Simulation summary

Crystal, Symmetry, System, Theory, Remark, Result
"ClF3 on a (2×2)-O overlayer at hcp hollows on Ru(0001), θ_O = 1/4 ML", -, "coverage 0.99 per nm², reacted: split into Cl (on Ru) and 3 × F (on Ru), 3 Cl-F bonds opened", rev-vdW-DF2, not checked against measurements; other products may be lower, reactive adsorption energy relative to the gas-phase molecule (negative = exothermic) -8.84 eV
gas-phase dissociative electron attachment e⁻ + BH2(NEtMe) → BH(NEtMe)⁻ + H, -, -, CCSD(T)//ωB97X-D3(BJ), not checked against measurements, "E_th (thermochemical, 0 K) 4.54 eV"
Y3Ni4B4C3, I4/mmm, r2SCAN structure, r2SCAN, -, Sharvin conductance per unit area through the (001) plane 0.287 ×10¹⁵ S/m²; Sharvin conductance per unit area through the (100) plane 0.386 ×10¹⁵ S/m²; Sharvin conductance per unit area through the (110) plane 0.418 ×10¹⁵ S/m²; Sharvin conductance per unit area through the (101) plane 0.385 ×10¹⁵ S/m²; Sharvin conductance per unit area through the (111) plane 0.417 ×10¹⁵ S/m²
"the aqueous cleavage of the Si-C bond of Si(OH)3-C2H5 (a cluster model of a low-k film, as made or after a plasma) by water", -, "3 further explicit waters, in pure water, dissociative path", ωB97M-V/SMD//B3LYP-D4, "this method missed its lab check; no saddle was found, so a constrained structure stands in for it", ΔG(separated reactants → transition state 2) for forming the Si–O bond at 25 °C 131.9 kJ/mol
amorphous Ta2O5 network, -, "reaction Ta-O + NH3 → Ta-NH2 + H-O of one molecule with one Ta-O bond, representative scissile bond of 2.07 Å, attacked Ta center 6-fold coordinated by O, departing O 3-fold by Ta, angled 106° and 106° from that bond", r2SCAN on r2SCAN+rVV10 geometries, "barely checked against measurements; a learned potential made the glass; other bonds change too; probably about 0.2 eV too low, to judge by coupled cluster on molecules; the search is unsure in glasses with a metal; includes the molecule's move from another atom, where it may react more easily; the attacked bond doesn't fully break; a higher saddle may lie on the way", E_TS − E(lowest state of the molecule beside the bond) 1.31 eV
YPdPb, "P-62m, hexagonal", relaxed using the r2SCAN functional, HSE06, -, Sharvin conductance per unit area through the (0001) plane 0.436 ×10¹⁵ S/m²; Sharvin conductance per unit area through the (10-10) plane 0.153 ×10¹⁵ S/m²; Sharvin conductance per unit area through the (11-20) plane 0.151 ×10¹⁵ S/m²; Sharvin conductance per unit area through the (10-11) plane 0.389 ×10¹⁵ S/m²
clean monoclinic ZrO2(-111), -, "ordered monolayer of the carboxylic acid C5H10O2 (R-COOH → RCOO* + H*, R = butyl, H* on a surface anion), coverage 2.25 molecules nm⁻², 1 per surface cell", BEEF-vdW on rev-vdW-DF2 geometries, this kind of calculation missed its lab check; such changes were mostly too negative, "work function shift relative to the uncoated surface, from the vacuum potential step in the absence of band bending -1.30 eV"
gaseous GaCl2(dmp)⁺, -, "doublet, cation of: dichloro(3-dimethylaminopropyl)gallium", ωB97X-D3(BJ), -, angle Cl-Ga-Cl 128 °; smallest Cl–Ga–N bond angle 111 °; largest Cl–Ga–N bond angle 113 °